Task: estimate the r2SCAN meta-GGA result for P trapped at a vacancy of Ti in TiAlN2 (I41/amd) (P next to 3 N, one Al atom moved from its own site to a site of Ti) (remark: not checked against measurements; the small cell strains the interstitial, raising its energy; the lone vacancy reconstructs, with one Al atom moved from its own site to a site of Ti).
Answer: E_b of interstitial P to the vacancy (no ZPE, E_b > 0 for attraction) 3.47 eV and vacancy trapping energy of interstitial phosphorus with zero-point correction (positive when trapping is favorable) 3.49 eV

Q: What does r2SCAN+rVV10 on rescaled r2SCAN geometries give for P bound to the Si vacancy in RhSi (Pnma, #62) (P with 6 Rh and 2 Si neighbors) (remark: not checked against measurements; the lowest interstitial has a host atom off its site, which may take a high barrier to reach; in the undisturbed crystal it would dissolve less, bind to vacancies more strongly and perhaps move faster)?
A: The E_b of interstitial P to the vacancy (no ZPE, E_b > 0 for attraction) is 5.55 eV and the trapping energy of interstitial phosphorus at the vacancy (positive if trapping is favourable, including r2SCAN zero-point energy) is 5.55 eV.

Q: What does r2SCAN+rVV10 on rescaled r2SCAN geometries give for P bound to the Si vacancy in Mo₃Si (Pm3̄n, #223) (P coordinated by 12 Mo) (remark: not checked against measurements)?
A: The E_b of interstitial P to the vacancy (no ZPE, E_b > 0 for attraction) is 8.77 eV and the trapping energy of interstitial phosphorus at the vacancy (positive if trapping is favourable, including r2SCAN zero-point energy) is 8.80 eV.

Q: What does r2SCAN+rVV10 on rescaled r2SCAN geometries give for P bound to the Al vacancy in Al₃Ni₂ (P3̄m1, #164) (most favorable of the nonequivalent Al sites, P surrounded by 5 Ni and 6 Al atoms) (remark: not checked against measurements; includes the vacancy's move to another kind of site)?
A: The E_b of interstitial P to the vacancy (no ZPE, E_b > 0 for attraction) is 3.64 eV and the trapping energy of interstitial phosphorus at the vacancy (positive if trapping is favourable, including r2SCAN zero-point energy) is 3.65 eV.